Calculated properties

According to r²SCAN+rVV10, Sb substituting for Mg in RbMgCl3 [Pm-3m] (1 in 7) has a net spin moment of the cell of 1 μB and a largest spin moment on one atom of 0.447 μB.
At the HSE06 level, Fe5Pt4Pd [P2/m] shows a calculated band gap of 0.00 eV.
According to r²SCAN+D3(BJ), neutral Pd on the Mg site (PdMg) in AgPdPtMg [Pmmm, no. 47] (32-site supercell) has a density of states within about 0.4 eV of the Fermi level of 0.418 states/eV per atom.
According to HSE12, As substituting for Se (site 9 of 9) in Ta4MoSSe9 [Cm] (1 in 27) has a density of states within about 0.4 eV of the Fermi level of 0.466 states/eV per atom.